Simulation summary

## non-crystalline InGaZnO4, O atom (bonded to 1 In, 1 Ga and 1 Zn; 3.28 Å from the defect) at an O vacancy (charge +2; the missing O was bonded to 3 In and 1 Zn; nearest metals In at 2.1 Å, Zn at 2.2 Å, In at 2.4 Å, In at 2.9 Å and Ga at 3.0 Å)
DFT-r2SCAN results
remark: not checked against measurements; a learned potential made the glass; without the cell's charged background, about 0.2 eV higher per unit of positive charge; with the core hole its sign may differ
ΔE_B(O 1s, initial state) with respect to the pristine-film O average: -0.09 eV
initial-state O 1s core-level shift (CLS) from the same atom's binding energy in the pristine structure: 0.30 eV

## gas-phase reaction Al(tBu)3 + HF → Al(tBu)2F + isobutane
r²SCAN-D4//PBE0-D3(BJ) results
remark: not checked against measurements; the reactants first form a complex; the barrier from the reactants' complex may be much higher
enthalpy of activation, ΔH‡, at T = 298 K for a single step, with separated reactants as the zero of enthalpy: -41.8 kJ mol⁻¹

## Zr-substituted Pca2₁ HfO2, 25% of cation sites, stress-free, one quasi-random Hf24Zr8O64 cell, uniform polarization reversal with the polar and spacer layers swapping roles
r²SCAN+rVV10 results
remark: another path to the same state is lower
transition-state cell volume normalised by the number of cation sites: 35.46 Å^3
calculated band-gap energy (at the transition state): 5.28 eV

## In-Ga-O in the amorphous phase (In:Ga at. ratio 3:1), O atom (neighbours Ga at 1.82 Å (which has 4 O), In at 2.08 Å (5 O), In at 2.13 Å (5 O)), defect-free, quenched sample 3
DFT-r2SCAN results
remark: not checked against measurements; a learned potential made the glass
ΔE_B(O 1s, initial state) with respect to the pristine-film O average: 0.08 eV

## amorphous oxide with a metal composition of In:Ga:Zn = 1:2:1, Ga atom (bonded to 4 O; 3.61 Å from the defect) at an O vacancy (charge +2; the missing O was bonded to 2 In and 1 Ga; nearest metals Ga at 2.0 Å, In at 2.0 Å, In at 2.9 Å, In at 3.4 Å and Ga at 3.5 Å)
LAK on r²SCAN geometries results
remark: such values missed their lab check; a learned potential made the glass; includes a lasting rearrangement of the glass
nuclear quadrupole coupling constant C_Q of ⁷¹Ga: 16.7 MHz

## step Al(CH3CH(CH2)CH3)F2* → AlF2* + CH3CH(CH2)CH3* on the Al/Ni-terminated NiAl(110) surface
harmonic transition-state theory on rev-vdW-DF2 results
remark: this method missed its lab check on barriers
log10 k_fwd (s⁻¹) at 200 °C: 4.0
log10 k_fwd (s⁻¹) at 300 °C: 5.6
log10 k_fwd (s⁻¹) at 400 °C: 6.7
log10 of the site-normalized backward rate constant in s⁻¹ at unit coverages, 300 °C: 10.5
log10 of the reaction probability per gas-surface collision at 300 °C: 0.0

## bare AlN(10-10), Cl atom (in Cl3Si; bonded to Si, and to Al of the surface) of reacted SiCl4 (split into Cl3Si (on Al and N) and Cl (on Al)), coverage 1.08 per nm²
PBEsol ΔSCF on r²SCAN+rVV10 geometries results
remark: not checked against measurements; other products may be lower
chemical shift ΔE_b of the chlorine 2p3/2 binding energy relative to chlorine bonded to silicon in SiCl4 vapour: -1.25 eV

## dissociation of an isolated RuF2(NH2) molecule into RuF(NH2) and F⁻ upon capture of a free electron
PBE0-D3(BJ)//ωB97X-D3(BJ) results
remark: not checked against measurements; a ground state's spin is unsure
thermodynamic threshold (T = 0 K): 0.63 eV

## electron-induced dipolar dissociation of gaseous RuCl2Br2 into Br⁻ and RuCl2Br⁺
ωB97M-V//ωB97X-D3(BJ) results
remark: not checked against measurements; a ground state's spin is unsure
thermodynamic threshold (T = 0 K): 8.16 eV

## one K atom on a free-standing pristine HfS2 monolayer with the octahedral 1T structure
r²SCAN+rVV10 results
remark: this method missed its lab check; may not be converged
transition-state energy for penetration relative to the free atom: 4.22 eV
energy relative to bulk K at the transition state for passing through: 5.14 eV

## the reaction SiHBr3* → SiHBr2* + Br* on Si-terminated tetragonal WSi2(112)
rev-vdW-DF2 results
r(Si···Br) of the scissile bond in the transition structure: 2.37 Å
ν‡ (magnitude of the imaginary frequency, fixed slab): 124 cm⁻¹
total net Bader charge of the adsorbed species in the TS geometry: -0.18 e
ΔZPE‡ (forward): -0.05 eV

## single Ga-for-Cu substitution in the uppermost atomic plane of Cu(110)
BEEF-vdW on rescaled rev-vdW-DF2 geometries results
remark: the same calculation in rev-vdW-DF2 missed its lab check on pure metals
substitution energy E_sub with GaH3 gas minus 3/2 H2 as the Ga reservoir and solid Cu as the Cu reservoir: -2.07 eV
ΔE_seg (this site minus the equivalent site at 3.7 Å depth): -0.39 eV

## monoclinic Hf0.5Zr0.5O2, space group P21/c, doped with yttrium (6.25% of cation sites) and containing 1.56% compensating oxygen vacancies, clamped to the polar phase's (001) plane at +1% biaxial strain, in its own lowest orientation, one quasi-random Hf15Zr15Y2O63 cell
r²SCAN+rVV10 results
remark: not checked against measurements
⟨ε^S⟩, static relative permittivity: 18.7
static permittivity normal to the film at fixed strain, with its long axis along the film's normal and its twofold axis in the film's plane: 15.9
direction-averaged optical permittivity: 4.67
smallest principal component of the clamped static dielectric tensor: 15.6
median principal value of the static relative permittivity tensor, constant strain: 20.0
maximum principal static dielectric constant, strain-clamped: 20.5

## SiCl2 adsorbed on Co/Si-terminated CoSi(100)
rev-vdW-DF2 results
shortest Cl-Co distance (adsorbate Cl, surface Co): 2.38 Å
shortest Si-Co distance (adsorbate Si, surface Co): 2.26 Å
d_min(Si_ads-Si_surf): 2.57 Å
maximum Cl-Si bond length within the adsorbate: 2.27 Å

## alpha-quartz silicon dioxide, (Cu_i–Al_Si) defect complex, charge -1, spin 1/2, about C2 symmetry, nucleus: O with 2 Si at 1.61 to 1.62 Å, 3.36 Å from the atom with the most spin, mean of 2 alike
DFT-HSE06 results
remark: this charge is never the stable one
isotropic hyperfine parameter a for ¹⁷O: -6.14 MHz
b(¹⁷O) in A∥ = a + 2b: -0.70 MHz
¹⁷O nuclear quadrupole coupling e²Qq/h: -5.53 MHz
asymmetry parameter η: 0.12
net spin within the atom's Voronoi cell: 0.010 electrons
atomic s spin population ρ_s (PAW sphere): 0.001 electrons

## Si0.5Ge0.5(100)-(2×1), with one H on each dimer atom, O atom (in C5H13AlO; bonded to C and Al, and to Si of the surface) of reacted AlMe2(OiPr) (inserted into a surface Ge-Si bond), coverage 0.82 per nm²
HSE06 ΔSCF on r²SCAN+rVV10 geometries results
remark: not checked against measurements; one random arrangement of the alloy; other products may be lower
O 1s binding energy shift relative to O bonded to C and Al in gas-phase AlMe2(OiPr): 0.89 eV

## the gas-phase ligand exchange Mo(CH2CHCH2)Cp(CO)2 + BH3 → MoHCp(CO)2 + BH2CH2CHCH2
PW6B95-D3(BJ)//ωB97X-D3(BJ) results
remark: not checked against measurements
enthalpy of the singlet transition state for step 1 of 2 relative to the separated reactants at 298 K: 35.5 kJ mol⁻¹

## Sm-substituted polar orthorhombic ZrO2 with Sm on 6.25% of cation sites and 1.56% of the O sites vacant to compensate it, stress-free, one quasi-random Zr30Sm2O63 cell
DFT (LDA) results
remark: not checked against measurements
unit-cell dimension a: 5.230 Å
b: 5.037 Å
c-axis length: 5.066 Å

## Sr2Au6Zn3 [R-3c, no. 167]
DFT-r2SCAN results
hexagonal lattice constant a: 8.466 Å
cell dimension c referred to hexagonal axes: 21.769 Å

## dissociation of adsorbed HCHO into adsorbed HCO and H on the Hf/N-terminated HfN(100) surface
harmonic transition-state theory on optB88-vdW//rev-vdW-DF2 results
remark: the same calculation in rev-vdW-DF2 missed its lab check on barriers; the program warned about an electronic state
log10 k_fwd (s⁻¹) at 200 °C: 3.2
log10 k_fwd (s⁻¹) at 300 °C: 4.9
log10 k_fwd (s⁻¹) at 400 °C: 6.1
log10 of the site-normalized backward rate constant in s⁻¹ at unit coverages, 300 °C: 8.1
log10 of the reaction probability per gas-surface collision at 300 °C: 0.0

## neutral H atom interacting with a second neutral H atom in vacuum, lowest electronic state found, head-on collision, by centre-of-mass energy
scalar-relativistic PBE0 results
remark: not checked against measurements
minimum interatomic separation R_min in a collision at 1 eV: 0.3959 Å
minimum interatomic separation R_min in a collision at 3 eV: 0.3617 Å
minimum interatomic separation R_min in a collision at 10 eV: 0.2871 Å
minimum interatomic separation R_min in a collision at 30 eV: 0.1928 Å
minimum interatomic separation R_min in a collision at 100 eV: 0.0966 Å

## bond scission in SiIN(C(CH3)(NCH(CH3)2))(CH(CH3)2)* giving iPr-amd* + SiI* on NiSi(111) with mixed Ni/Si termination, iPr-amd: N,N'-diisopropylacetamidinate
harmonic transition-state theory on RPBE//rev-vdW-DF2 results
remark: the saddle has no imaginary mode on a rigid slab; the saddle is mainly another motion than the bond's breaking
log10 of the site-normalized backward rate constant in s⁻¹ at unit coverages, 300 °C: 1.2

## bare (111) surface of Cu2O, ordered monolayer of the carboxylic acid C12H24O3 (R-COOH → RCOO* + H*, R = 11-hydroxyundecyl, H* on a surface anion), 4.84 molecules per nm², 3 per cell
optB88-vdW on rev-vdW-DF2 geometries results
remark: not checked against measurements; a non-stoichiometric surface may be more stable; not every molecule is bonded to the surface; protons moved, so the layer isn't quite the equation's product; includes a rearrangement of the surface
energy of reaction per attached molecule starting from the unfunctionalised substrate and the gas (negative if downhill): -2.75 eV

## gas-phase negative ion formation via e⁻ + CF3NO → CF3N⁻ + O, parent molecule: trifluoronitrosomethane
PBE0-D3(BJ)//ωB97X-D3(BJ) results
remark: not checked against measurements
thermodynamic threshold (T = 0 K): 2.56 eV